Calculated properties

A 2D form of InSiTe3 was studied in PBEsol+D3(BJ), where its ionization potential (IP) equals 5.28 eV.
the (110) cubic Hf2C surface in Fd-3m (8.1 Å film) was studied in BLYP, where its work function Φ equals 2.58 eV.
orthorhombic VCoNi2Si5 in Imm2 was studied in DFT-PBEsol, where its min. optical phonon freq. at Γ (imag. as negative) equals 117.8 cm⁻¹.
Within MS-PBEl, a neutral Rh-site vacancy in tetragonal Ti2RhSi2 in P4/mbm (30-atom cell) is found to have a DOS near EF (about ±0.4 eV) of 0.562 states/eV per atom.
Within DFT (r2SCAN), the (001) orthorhombic HfNb2Sb surface in Cmcm (5.3 Å film) is found to have a work function Φ of 3.78 eV.
the (10-10) trigonal Cs2SrMnBr6 surface in P-3m1 (13.3 Å film) was studied in HISS, where its calculated bandgap energy equals 5.18 eV.
Within SevenNet-l3i5 (machine-learned potential), tetragonal ScNi2Ge2 in I4/mmm is found to have a bulk modulus B0 of 116 GPa.
Within DFT (r2SCAN), the (010) surface of MnRh3Pt in P21/m (5.7 Å film) (remark: not the ground state; doubtful) is found to have a total magnetic moment per atom of 0.43 μ_B/atom.
Within DFT (r2SCAN), a Ge substitutional on Sb in trigonal Y2Pd6Sb3 in P31m (1 in 9) is found to have a DOS near EF (about ±0.4 eV) of 0.406 states/eV per atom.
the (10-10) trigonal CaAu2AgAl2 surface in P-3m1 (7.7 Å film) was studied in r²SCAN+SOC, where its DOS near EF (about ±0.2 eV) equals 0.338 states/eV per atom.
A N substitutional on C (site 6 of 6) in trigonal Ta2NbSi3C6 in P3m1 (1 in 24) was studied in hybrid DFT (HSE06), where its DOS near EF (about ±0.4 eV) equals 0.094 states/eV per atom.
monoclinic HfNbCrN3 in C2/m was studied in MS1 (remark: not the ground state), where its DOS near EF (about ±0.4 eV) equals 0.375 states/eV per atom, its DOS spin polarization near EF equals 13.45 % and its maximum site-projected spin moment equals 2.698 μ_B.
Within hybrid DFT (HSE06), the (11-20) surface of Sr2NiCu in R3m (6.2 Å film) is found to have a work function Φ of 2.92 eV.
Within HISS, the (0001) surface of Mg2In3 in R-3m (12.2 Å film) (remark: doubtful: it includes the strain energy of another functional's geometry) is found to have an E_surf of 0.60 J m-2.
tetragonal Mn2RuZnN in P4/mmm was studied in optB88-vdW, where its DOS near EF (about ±0.4 eV) equals 0.696 states/eV per atom and its maximum site-projected spin moment equals 2.190 μ_B.
Within DFT-PBEsol, the (11-20) surface of TiNbAlN in P-6m2 (6.0 Å film) is found to have an E_surf of 2.43 J m-2.
Within DFT-PBEsol, a S substitutional on O (site 1 of 4) in monoclinic Zn2Si3O8 in C2/m (1 in 24) is found to have a substitution energy of 3.12 eV.
the (010) orthorhombic MgPb2S3 surface in Immm (11.5 Å film) was studied in MACE-MPA-0 (machine-learned potential), where its E_surf equals 0.09 J m-2.
2H-NbSe2 was studied in optB88-vdW, where its DOS near EF (about ±0.4 eV) equals 0.747 states/eV per atom.
The (11-20) surface of YNi4Ga2Al in R-3m (8.0 Å film) was studied in HISS, where its work function Φ equals 4.40 eV.
Within DFT-PBEsol, the (10-10) surface of Hf5In in P-62m (4.7 Å film) is found to have an E_surf of 2.16 J m-2.
Within DFT-PBEsol, the (110) surface of VPd2Ag in P4/mmm (3.9 Å film) is found to have a total magnetic moment per atom of 0.39 μ_B/atom.
monoclinic BeZnCd4Te6 in Cm was studied in PET-MAD-S 1.6 (machine-learned potential), where its cell volume per atom equals 31.5 Å³ per atom.
A sheet of HfPt4S4Se6 in Cm (1 layer) was studied in r²SCAN+D3(BJ), where its ionization potential (IP) equals 5.52 eV.